transition-state theory on rev-vdW-DF2//r2SCAN+rVV10 predicts that the reaction O-[C3H9Si]* + MoOF4 → O-MoOF3* + [C3H9Si]F at a full inhibitor layer of (dimethylamino)trimethylsilane (bound by SiMe3(NMe2) + H* → SiC3H9* + C2H7N; 2.8 per nm²), less one molecule per cell, on amorphous SiO<sub>2</sub> surface bearing 4.1 OH groups per nm² (lateral cell area 1.45 nm², under 10 Pa of gas) (remark: not checked against measurements; one patch of a glass that a learned potential made; the slab has a lower form; with estimated vibrations) has a log10 of the net rate per site in s⁻¹ at 250 °C, ignoring competing reactions of -10.4, a log10 of the net rate per site in s⁻¹ at 400 °C, ignoring competing reactions of -8.1 and a log10 of the net rate per site in s⁻¹ at 550 °C, ignoring competing reactions of -6.6.